Calculated properties

Crystal  Space group  Case  Functional  Remark  Result
strontium nickel germanide (SrNiGe2)  Cmcm  r2SCAN-relaxed structure, c < a < b  r2SCAN + Boltzmann transport with a constant relaxation time  this method missed its lab check on Hall coefficients for a constant mean free path; a component's sign depends on the scattering that is assumed; so anisotropic that a polycrystal's value can lie far from the mean  ordinary low-field Hall coefficient RH for B ∥ a at 295 K (negative for electrons) 3.34 ×10⁻¹⁰ m³/C; ordinary RH at 295 K (H ∥ b, low-field limit, negative if electron-like) 0.430 ×10⁻¹⁰ m³/C; ordinary Hall coefficient R0 in the low-field limit (T = 295 K, H ∥ c, negative for electrons) 0.320 ×10⁻¹⁰ m³/C; direction-averaged ordinary low-field Hall coefficient RH at 295 K (negative for electrons) 1.36 ×10⁻¹⁰ m³/C
B2 LiTl  -  r2SCAN-relaxed structure  HSE06 + Boltzmann transport with a constant relaxation time  the same calculation in r2SCAN missed its lab check on Hall coefficients for a constant mean free path  low-field ordinary Hall constant at 295 K (positive if hole-like) 0.005 ×10⁻¹⁰ m³/C
Pt2CuIn intermetallic  P4/mmm  r2SCAN-relaxed structure  HSE06 + Boltzmann transport with a constant mean free path  the same calculation in r2SCAN missed its lab check  ordinary low-field Hall coefficient RH for B ∥ a at 295 K (negative for electrons) 1.08 ×10⁻¹⁰ m³/C; ordinary Hall coefficient R0 in the low-field limit (T = 295 K, H ∥ c, negative for electrons) 7.11 ×10⁻¹⁰ m³/C; direction-averaged ordinary low-field Hall coefficient RH at 295 K (negative for electrons) 3.09 ×10⁻¹⁰ m³/C
LiPdAl2 intermetallic  Fm-3m  r2SCAN-relaxed structure  LAK + Boltzmann transport with a constant relaxation time  the same calculation in r2SCAN missed its lab check on Hall coefficients for a constant mean free path  low-field ordinary Hall constant at 295 K (positive if hole-like) 1.73 ×10⁻¹⁰ m³/C
ZrPtAl intermetallic  P-62m  r2SCAN-relaxed structure  LAK + Boltzmann transport with a constant mean free path  the same calculation in r2SCAN missed its lab check; so anisotropic that a polycrystal's value can lie far from the mean  ordinary low-field Hall coefficient RH for B ∥ a at 295 K (negative for electrons) 5.87 ×10⁻¹⁰ m³/C; ordinary Hall coefficient R0 in the low-field limit (T = 295 K, H ∥ c, negative for electrons) 8.26 ×10⁻¹⁰ m³/C; direction-averaged ordinary low-field Hall coefficient RH at 295 K (negative for electrons) 6.67 ×10⁻¹⁰ m³/C
half-Heusler HfRuSb  -  r2SCAN-relaxed structure  LAK + Boltzmann transport with a constant relaxation time  the same calculation in r2SCAN missed its lab check on Hall coefficients for a constant mean free path  low-field ordinary Hall constant at 295 K (positive if hole-like) 2.40 ×10⁻¹⁰ m³/C
Zr2Ir intermetallic  I4/mcm  r2SCAN-relaxed structure  PBEsol + Boltzmann transport with a constant mean free path  the same calculation in r2SCAN missed its lab check; the lattice has imaginary phonons at 295 K in one or more functionals; the mean Hall coefficient's sign depends on the scattering that is assumed  ordinary low-field Hall coefficient RH for B ∥ a at 295 K (negative for electrons) -0.415 ×10⁻¹⁰ m³/C; ordinary Hall coefficient R0 in the low-field limit (T = 295 K, H ∥ c, negative for electrons) -2.00 ×10⁻¹⁰ m³/C; direction-averaged ordinary low-field Hall coefficient RH at 295 K (negative for electrons) -0.945 ×10⁻¹⁰ m³/C
BaMgGe  P4/nmm  r2SCAN structure  HSE06 + Boltzmann transport with a constant mean free path  the same calculation in r2SCAN missed its lab check; its Fermi surface is small, so slight doping could change this greatly; the mean Hall coefficient's sign depends on the scattering that is assumed; so anisotropic that a polycrystal's value can lie far from the mean  ordinary low-field Hall coefficient RH for B ∥ a at 295 K (negative for electrons) 13.2 ×10⁻¹⁰ m³/C; ordinary Hall coefficient R0 in the low-field limit (T = 295 K, H ∥ c, negative for electrons) 16.5 ×10⁻¹⁰ m³/C; direction-averaged ordinary low-field Hall coefficient RH at 295 K (negative for electrons) 14.3 ×10⁻¹⁰ m³/C
YAuSi  P63/mmc  r2SCAN structure  r2SCAN + Boltzmann transport with a constant mean free path  this method missed its lab check; the mean Hall coefficient's sign depends on the scattering that is assumed; the bands' parts of the mean Hall coefficient nearly cancel, so unequal scattering could change even its sign  ordinary low-field Hall coefficient RH for B ∥ a at 295 K (negative for electrons) -5.29 ×10⁻¹⁰ m³/C; ordinary Hall coefficient R0 in the low-field limit (T = 295 K, H ∥ c, negative for electrons) 3.63 ×10⁻¹⁰ m³/C; direction-averaged ordinary low-field Hall coefficient RH at 295 K (negative for electrons) -2.32 ×10⁻¹⁰ m³/C
Y5Ge4  Cmce  r2SCAN structure, axes b < c < a  PBEsol + Boltzmann transport with a constant mean free path  the same calculation in r2SCAN missed its lab check; so anisotropic that a polycrystal's value can lie far from the mean  ordinary low-field Hall coefficient RH for B ∥ a at 295 K (negative for electrons) 12.6 ×10⁻¹⁰ m³/C; ordinary RH at 295 K (H ∥ b, low-field limit, negative if electron-like) 13.5 ×10⁻¹⁰ m³/C; ordinary Hall coefficient R0 in the low-field limit (T = 295 K, H ∥ c, negative for electrons) 9.21 ×10⁻¹⁰ m³/C; direction-averaged ordinary low-field Hall coefficient RH at 295 K (negative for electrons) 11.8 ×10⁻¹⁰ m³/C
LaIr3B2  P6/mmm  r2SCAN structure  PBEsol + Boltzmann transport with a constant mean free path  the same calculation in r2SCAN missed its lab check; so anisotropic that a polycrystal's value can lie far from the mean  ordinary low-field Hall coefficient RH for B ∥ a at 295 K (negative for electrons) 1.12 ×10⁻¹⁰ m³/C; ordinary Hall coefficient R0 in the low-field limit (T = 295 K, H ∥ c, negative for electrons) 6.07 ×10⁻¹⁰ m³/C; direction-averaged ordinary low-field Hall coefficient RH at 295 K (negative for electrons) 2.77 ×10⁻¹⁰ m³/C
Lu3BC3  Cmcm  relaxed using the r2SCAN functional, a the shortest axis and c the longest  HSE06 + Boltzmann transport with a constant relaxation time  the same calculation in r2SCAN missed its lab check on Hall coefficients for a constant mean free path  ordinary low-field Hall coefficient RH for B ∥ a at 295 K (negative for electrons) -27.6 ×10⁻¹⁰ m³/C; ordinary RH at 295 K (H ∥ b, low-field limit, negative if electron-like) -28.9 ×10⁻¹⁰ m³/C; ordinary Hall coefficient R0 in the low-field limit (T = 295 K, H ∥ c, negative for electrons) 56.2 ×10⁻¹⁰ m³/C; direction-averaged ordinary low-field Hall coefficient RH at 295 K (negative for electrons) -0.096 ×10⁻¹⁰ m³/C
Pt2Al3 intermetallic  P-3m1  r2SCAN-relaxed structure  PBEsol + Boltzmann transport with a constant relaxation time  the same calculation in r2SCAN missed its lab check on Hall coefficients for a constant mean free path  ordinary low-field Hall coefficient RH for B ∥ a at 295 K (negative for electrons) 4.56 ×10⁻¹⁰ m³/C; ordinary Hall coefficient R0 in the low-field limit (T = 295 K, H ∥ c, negative for electrons) 4.77 ×10⁻¹⁰ m³/C; direction-averaged ordinary low-field Hall coefficient RH at 295 K (negative for electrons) 4.63 ×10⁻¹⁰ m³/C
NaTl intermetallic  Cmcm  crystal structure from r²SCAN, lattice constants ordered c < b < a  r2SCAN + Boltzmann transport with a constant mean free path  this method missed its lab check; a component's sign depends on the scattering that is assumed; the bands' parts of the mean Hall coefficient nearly cancel, so unequal scattering could change even its sign; so anisotropic that a polycrystal's value can lie far from the mean  ordinary low-field Hall coefficient RH for B ∥ a at 295 K (negative for electrons) 1.10 ×10⁻¹⁰ m³/C; ordinary RH at 295 K (H ∥ b, low-field limit, negative if electron-like) -4.69 ×10⁻¹⁰ m³/C; ordinary Hall coefficient R0 in the low-field limit (T = 295 K, H ∥ c, negative for electrons) 1.27 ×10⁻¹⁰ m³/C; direction-averaged ordinary low-field Hall coefficient RH at 295 K (negative for electrons) -0.773 ×10⁻¹⁰ m³/C
antiperovskite La3AlN  Pm-3m  r2SCAN-relaxed structure  r2SCAN + Boltzmann transport with a constant mean free path  this method missed its lab check; without dispersion, so weakly bound layers or chains may lie too far apart; the bands' parts of the mean Hall coefficient nearly cancel, so unequal scattering could change even its sign  low-field ordinary Hall constant at 295 K (positive if hole-like) -1.55 ×10⁻¹⁰ m³/C
CsCl-type LuHg  Pm-3m  r2SCAN structure  r2SCAN + SOC + Boltzmann transport with a constant mean free path  the same calculation in r2SCAN missed its lab check  low-field ordinary Hall constant at 295 K (positive if hole-like) 0.671 ×10⁻¹⁰ m³/C